m-Ni4B3, (001) biaxial strain, ε = +1% | DFT-PBE | N(E) within ~0.4 eV of EF 0.424 states/eV per atom | E_strained − E_unstrained 2.338 meV atom⁻¹ | average of the two in-plane principal stresses (tension taken as positive) 3.951 GPa
Mo3Sb7 (molybdenum antimonide) in Im-3m, No. 229 | DFT-r2SCAN (remark: doubtful) | N(E) within ~0.4 eV of EF 0.689 states/eV per atom
ordered WNbSe0.5Te3.5 in Pm, No. 6 | rev-vdW-DF2 | N(E) within ~0.4 eV of EF 0.407 states/eV per atom
TaNb5N6 in C2/m | optB88-vdW | N(E) within ~0.4 eV of EF 0.380 states/eV per atom
Ti3Mo5N8 in Pmm2, No. 25, ε_[001] = +3%, uniaxial | r2SCAN+rVV10 | N(E) within ~0.4 eV of EF 0.322 states/eV per atom
PbGe11 in P3m1, No. 156 | AM05 | N(E) within ~0.4 eV of EF 0.127 states/eV per atom
WSnS4 in Imma, No. 74, ε_[010] = +1%, uniaxial | rev-vdW-DF2 | N(E) within ~0.4 eV of EF 0.397 states/eV per atom
FeNi2ZnAl2 in Pm, -1% uniaxial strain along [001] | DFT-PBE | N(E) within ~0.4 eV of EF 0.601 states/eV per atom | spin polarization ratio near the Fermi energy -12.61 % | largest local magnetic moment (spin contribution) 0.750 Bohr magnetons | E_strained − E_unstrained 0.619 meV atom⁻¹ | σ (uniaxial, tension positive) -1.705 GPa